Simulation summary

Pb₃BiNiNb₃O₁₃ (Pc) was studied in DFT-HSE06, where its calculated VBM–CBM gap equals 1.91 eV.